First-principles data

zinc selenide (ZnSe) (F$\bar{4}$3m, no. 216), Br solute atom at an Se lattice site, coherent TB on (111),, a rotation twin, charge +1 / HSE06 on r2SCAN geometries (remark: not checked against measurements) / dopant segregation energy at the site closest to the fault plane, taken from the side of the polar fault with the lower dopant energy, negative values meaning segregation is favored -0.009 eV
rhodium aluminide (RhAl) (Pm$\bar{3}$m, no. 221), substitutional Ge on the Rh sublattice at an anti-phase boundary on (110), with a shift of 1/2[1-11], after sliding sideways from the ideal structure / RPBE on r2SCAN geometries (remark: not checked against measurements) / segregation energy at the site closest to the fault plane (negative = bound) -1.256 eV
ruthenium (Ru) (P6$_3$/mmc, no. 194), F_i at the I1 fault lying in the (0001) plane / PBEsol on r2SCAN geometries (remark: not checked against measurements) / E$_{seg}$ at the most favorable fault site, negative for attraction to the fault -1.328 eV
GaAs (F-43m), interstitial Li at the extrinsic stacking fault on (111), charge +1 / r2SCAN (VASP) (remark: not checked against measurements; uncertain by about 0.005 eV from the potential step across the fault) / ΔE$_{seg}$ (most stable site in or adjacent to the polar fault vs. the side where the guest is lower in energy, < 0 if bound) -0.021 eV
nickel monoaluminide (NiAl) (Pm$\bar{3}$m, no. 221), substitutional Hf on the Ni sublattice at an anti-phase boundary on (112), with a shift of 1/2[11-1] / r2SCAN (remark: not checked against measurements; the reference site may not be converged; may be too low, as whole planes slid) / segregation energy at the site closest to the fault plane (negative = bound) -1.566 eV
ruthenium aluminide (RuAl) (Pm$\bar{3}$m, no. 221), substitutional V on the Al site at the [001](110) unstable stacking fault / PBEsol on r2SCAN geometries (remark: not checked against measurements; the reference site may not be converged; the straight path's top, though a path that relaxes sideways is lower) / segregation energy at the site closest to the fault plane (negative = bound) 0.440 eV / segregation energy at the lowest-energy site near the fault (negative = bound) -0.006 eV
rhodium (Rh) (Fm$\bar{3}$m, no. 225), Ge_Rh at the (111) intrinsic stacking fault / r2SCAN (remark: not checked against measurements) / segregation energy at the site closest to the fault plane (negative = bound) -0.114 eV
P in place of one Zr atom 1.1 Å below the Si-terminated ZrSi2(021) surface, axes c < a < b, P relaxes off the site / BEEF-vdW on rescaled rev-vdW-DF2 geometries (remark: the same calculation in rev-vdW-DF2 missed its lab check on pure metals; a whole plane shifted sideways, so it may depend on the slab's size; metastable, as a structure with a displaced host atom lies lower; reference state: metastable, as a structure with a displaced host atom lies lower) / E$_{seg}$ (vs. equivalent site 4.6 Å deep, negative when this site is preferred) -0.89 eV
Ag (Fm-3m), Al on Ag's site at the intrinsic stacking fault on (111) / r2SCAN (VASP) (remark: not checked against measurements) / segregation energy at the site closest to the fault plane (negative = bound) -0.016 eV
boron phosphide (BP) (F$\bar{4}$3m, no. 216), Te solute atom at an P lattice site, coherent TB on (111),, a rotation twin, charge +1 / r2SCAN (VASP) (remark: not checked against measurements; uncertain by about 0.005 eV from the potential step across the fault) / dopant segregation energy at the site closest to the fault plane, taken from the side of the polar fault with the lower dopant energy, negative values meaning segregation is favored -0.062 eV
Cu (Fm-3m), P on Cu's site at the intrinsic stacking fault on (111) / RPBE on r2SCAN geometries (remark: not checked against measurements) / segregation energy at the site closest to the fault plane (negative = bound) -0.101 eV
gallium antimonide (GaSb) (F$\bar{4}$3m, no. 216), substitutional Zn on the Ga sublattice at an anti-phase boundary on (110), charge -1 / r2SCAN (VASP) (remark: not checked against measurements) / segregation energy at the site closest to the fault plane (negative = bound) 0.202 eV / segregation energy at the lowest-energy site near the fault (negative = bound) -0.021 eV